Simulation summary

With r²SCAN+rVV10, we obtain for La$_{2}$Au$_{2}$Bi [P4/mbm] an average Bader volume of La of 22.6 Å3, an average Bader volume of Au of 27.8 Å3 and an average Bader volume of Bi of 34.7 Å3.
Calculations on Na$_{4}$InIr$_{3}$S$_{8}$ [R$\bar{3}$m] with r²SCAN yield an average Bader volume of Na of 9.2 Å3, an average Bader volume of In of 14.9 Å3, an average Bader volume of Ir of 16.5 Å3 and an average Bader volume of S of 24.5 Å3.
With r²SCAN, we obtain for Sr$_{2}$CaAu$_{4}$Zn$_{3}$ [P$\bar{4}$m2] an average Bader volume of Sr of 20.0 Å3, an average Bader volume of Ca of 14.3 Å3, an average Bader volume of Au of 30.5 Å3 and an average Bader volume of Zn of 18.3 Å3.
Calculations on Ca$_{6}$PN$_{2}$I$_{3}$ [C2/m] with r²SCAN+rVV10 yield an average Bader volume of Ca of 14.0 Å3, an average Bader volume of P of 37.0 Å3, an average Bader volume of N of 23.4 Å3 and an average Bader volume of I of 42.3 Å3.
Calculations on Cs$_{2}$SnI$_{3}$Cl [Immm] with r²SCAN+rVV10 yield an average Bader volume of Cs of 42.4 Å3, an average Bader volume of Sn of 22.7 Å3, an average Bader volume of I of 56.6 Å3 and an average Bader volume of Cl of 35.1 Å3.
Calculations on TiNbAuGa [Pmmm] with r²SCAN yield an average Bader volume of Ti of 10.6 Å3, an average Bader volume of Nb of 16.3 Å3, an average Bader volume of Au of 22.8 Å3 and an average Bader volume of Ga of 16.2 Å3.
With r²SCAN, we obtain for Ba$_{3}$Ca$_{2}$Mg$_{2}$Au$_{4}$ [P$\bar{3}$m1] an average Bader volume of Ba of 30.9 Å3, an average Bader volume of Ca of 17.9 Å3, an average Bader volume of Mg of 14.7 Å3 and an average Bader volume of Au of 49.4 Å3.
With r²SCAN, we obtain for Nb2V3Mo2 [R-3m] an average Bader volume of Nb of 16.2 Å3, an average Bader volume of V of 12.5 Å3 and an average Bader volume of Mo of 19.0 Å3.
With r²SCAN, we obtain for TaMoC [C2/m] an average Bader volume of Ta of 14.2 Å3, an average Bader volume of Mo of 15.2 Å3 and an average Bader volume of C of 10.0 Å3.
With r²SCAN+U+rVV10, we obtain for AgCo$_{2}$F$_{12}$ [P$\bar{1}$] an average Bader volume of Ag of 11.1 Å3, an average Bader volume of Co of 6.8 Å3 and an average Bader volume of F of 13.1 Å3.
With r²SCAN, we obtain for CaMg$_{2}$Zn$_{6}$ [Immm] an average Bader volume of Ca of 13.8 Å3, an average Bader volume of Mg of 6.7 Å3 and an average Bader volume of Zn of 23.0 Å3.
Calculations on Fe$_{2}$B$_{7}$ [Pbam] with r²SCAN yield an average Bader volume of Fe of 8.4 Å3 and an average Bader volume of B of 6.8 Å3.
Calculations on Na2HI [P4/nmm] with r²SCAN yield an average Bader volume of Na of 10.3 Å3, an average Bader volume of H of 17.9 Å3 and an average Bader volume of I of 55.7 Å3.
Calculations on K$_{2}$Mn(SO$_{4}$)F$_{3}$ [P2$_{1}$/c] with r²SCAN+U yield an average Bader volume of K of 20.3 Å3, an average Bader volume of Mn of 7.6 Å3, an average Bader volume of S of 3.5 Å3, an average Bader volume of O of 16.8 Å3 and an average Bader volume of F of 15.4 Å3.
With r²SCAN, we obtain for Ca$_{2}$Cu$_{4}$AgGe$_{3}$ [P$\bar{4}$m2] an average Bader volume of Ca of 13.8 Å3, an average Bader volume of Cu of 16.0 Å3, an average Bader volume of Ag of 20.2 Å3 and an average Bader volume of Ge of 21.5 Å3.
With r²SCAN, we obtain for Ca$_{2}$Ag$_{2}$Au$_{3}$ [C2/m] an average Bader volume of Ca of 13.8 Å3, an average Bader volume of Ag of 22.8 Å3 and an average Bader volume of Au of 26.0 Å3.
Calculations on Sr$_{2}$CoO$_{2}$Br$_{2}$ [I4/mmm] with r²SCAN+U+rVV10 yield an average Bader volume of Sr of 16.9 Å3, an average Bader volume of Co of 10.1 Å3, an average Bader volume of O of 13.0 Å3 and an average Bader volume of Br of 32.8 Å3.
With r²SCAN, we obtain for Sc$_{2}$Ni$_{3}$Al$_{9}$ [C2/c] an average Bader volume of Sc of 11.7 Å3, an average Bader volume of Ni of 27.1 Å3 and an average Bader volume of Al of 11.5 Å3.
Calculations on Cd$_{4}$Al$_{6}$MoO$_{16}$ [I$\bar{4}$3m] with r²SCAN yield an average Bader volume of Cd of 17.3 Å3, an average Bader volume of Al of 3.5 Å3, an average Bader volume of Mo of 11.3 Å3 and an average Bader volume of O of 18.1 Å3.
Calculations on Ti2Pd3Ag [P4/mmm] with r²SCAN yield an average Bader volume of Ti of 9.9 Å3, an average Bader volume of Pd of 19.4 Å3 and an average Bader volume of Ag of 17.0 Å3.
With r²SCAN+rVV10, we obtain for TlIn$_{2}$TaCl$_{8}$ [P$\bar{1}$] an average Bader volume of Tl of 33.1 Å3, an average Bader volume of In of 31.3 Å3, an average Bader volume of Ta of 10.9 Å3 and an average Bader volume of Cl of 30.6 Å3.
Calculations on RbThSe$_{2}$F [P2$_{1}$/m] with r²SCAN+rVV10 yield an average Bader volume of Rb of 28.5 Å3, an average Bader volume of Th of 21.7 Å3, an average Bader volume of Se of 42.7 Å3 and an average Bader volume of F of 17.6 Å3.
With r²SCAN+U+rVV10, we obtain for ScVCl6 [C2/c] an average Bader volume of Sc of 9.5 Å3, an average Bader volume of V of 9.3 Å3 and an average Bader volume of Cl of 29.2 Å3.
With r²SCAN+rVV10, we obtain for La$_{5}$As$_{4}$Te [C2/m] an average Bader volume of La of 23.3 Å3, an average Bader volume of As of 36.1 Å3 and an average Bader volume of Te of 41.1 Å3.
Calculations on NaCl-type YbTe with r²SCAN+rVV10 yield an average Bader volume of Yb of 17.6 Å3 and an average Bader volume of Te of 42.7 Å3.
Calculations on LaBi$_{2}$O$_{4}$At [P4/mmm] with r²SCAN yield an average Bader volume of La of 17.7 Å3, an average Bader volume of Bi of 21.2 Å3, an average Bader volume of O of 14.2 Å3 and an average Bader volume of At of 44.1 Å3.
Calculations on Nb$_{6}$BiSb [Pm$\bar{3}$] with r²SCAN yield an average Bader volume of Nb of 17.2 Å3, an average Bader volume of Bi of 23.9 Å3 and an average Bader volume of Sb of 23.4 Å3.
With r²SCAN, we obtain for ScNb$_{3}$(PO$_{4}$)$_{6}$ [R3] an average Bader volume of Sc of 8.2 Å3, an average Bader volume of Nb of 8.8 Å3, an average Bader volume of P of 2.8 Å3 and an average Bader volume of O of 16.6 Å3.
With r²SCAN, we obtain for LaIrPdSn$_{2}$ [P4/nmm] an average Bader volume of La of 22.6 Å3, an average Bader volume of Ir of 23.5 Å3, an average Bader volume of Pd of 23.0 Å3 and an average Bader volume of Sn of 20.9 Å3.
With r²SCAN, we obtain for MoAs$_{2}$ [C2/m] an average Bader volume of Mo of 14.2 Å3 and an average Bader volume of As of 18.4 Å3.
With r²SCAN, we obtain for Zn$_{2}$OS [I$\bar{4}$2d] an average Bader volume of Zn of 11.7 Å3, an average Bader volume of O of 13.5 Å3 and an average Bader volume of S of 24.0 Å3.
Calculations on BaS [P63/mmc] with r²SCAN+rVV10 yield an average Bader volume of Ba of 28.4 Å3 and an average Bader volume of S of 35.8 Å3.